Computed values

According to MACE-MPA-0 (machine-learned potential), rhombohedral BaSrIrMg [R3m] (-1.2% biaxial strain in the (0001) plane) has an energy relative to the unstrained cell of 2.660 meV/atom and a mean in-plane stress, positive in tension of -0.985 GPa.
At the r²SCAN level, In4AlP4Sb [R3m] (+0.5% uniaxial strain along [0001]) shows an energy relative to the unstrained cell of 0.221 meV/atom and a uniaxial stress, positive in tension of 0.566 GPa.
At the r²SCAN level, famatinite-type In3GaAs4 (+1.5% uniaxial strain along [001]) shows an energy relative to the unstrained cell of 1.083 meV/atom and a uniaxial stress, positive in tension of 0.892 GPa.
At the LDA level, tetragonal CrAl3 [I4/mmm] (+1% uniaxial strain along [001]) (remark: not the ground state) shows an energy relative to the unstrained cell of 0.681 meV/atom and a uniaxial stress, positive in tension of 1.697 GPa.
At the GGA-PBEsol level, cubic PtZn7 [Fm-3m] (+0.5% biaxial strain in the (110) plane) (remark: doubtful: the k-mesh, or the interpolation on it, may be too coarse) shows an energy relative to the unstrained cell of 0.245 meV/atom and a mean in-plane stress, positive in tension of 0.882 GPa.
At the GGA-PBEsol level, chalcopyrite cadmium germanium arsenide (+1.5% biaxial strain in the (110) plane) shows an energy relative to the unstrained cell of 3.827 meV/atom and a mean in-plane stress, positive in tension of 1.678 GPa.
At the PET-MAD-S 1.6 (machine-learned potential) level, trigonal NaInHfF6 [P312] (+2% biaxial strain in the (10-10) plane) shows an energy relative to the unstrained cell of 1.227 meV/atom and a mean in-plane stress, positive in tension of 0.482 GPa.
According to GGA-PBEsol, monoclinic KH2PO3S [Cm] (+3% biaxial strain in the (001) plane, other dimensions held) has an energy relative to the unstrained cell of 5.071 meV/atom and a mean in-plane stress, positive in tension of 2.122 GPa.
According to HSE06, Zn2SbTi3O8 [R-3m] (+2% biaxial strain in the (10-10) plane, other dimensions held) (remark: doubtful: the cells may differ in a second way, such as a distortion that only some of them made, so their differences needn't come from the stated change) has an energy relative to the unstrained cell of 5.651 meV/atom and a mean in-plane stress, positive in tension of 5.519 GPa.
According to MACE-MPA-0 (machine-learned potential), orthorhombic Mn2CuAu3 [Cmmm] (+3.6% shear strain between [001] and [100]) (remark: doubtful: it relaxed to a cell whose proportions differ from the given one's by over 8%) has an energy relative to the unstrained cell of 4.433 meV/atom and a shear stress of 2.425 GPa.
At the GFN1-xTB (tight binding) level, zinc-blende SiGe [F-43m] (-3.6% uniaxial strain along [001]) shows an energy relative to the unstrained cell of 7.052 meV/atom and a uniaxial stress, positive in tension of -2.566 GPa.
According to PET-MAD-S 1.6 (machine-learned potential), tetragonal TiPt8 [I4/mmm] (-3% uniaxial strain along [110], other dimensions held) has an energy relative to the unstrained cell of 14.92 meV/atom and a uniaxial stress, positive in tension of -10.71 GPa.